Within HSE06, a (0 0 1) slab of Ba<sub>2</sub>Li<sub>3</sub>N<sub>4</sub>Nb (C2/c, no. 15) (9.6 Å thin film) is found to have an average nearest-neighbour interatomic distance of 2.085 Å, a separation of the film's two opposite outermost atomic planes of 8.339 Å and a shortest interatomic distance d<sub>min</sub> of 1.851 Å.
The (110) surface of Rb2TaF2Br4 (C2/m) (17.8 Å film) was studied in r2SCAN, where its work function φ equals 3.7 eV.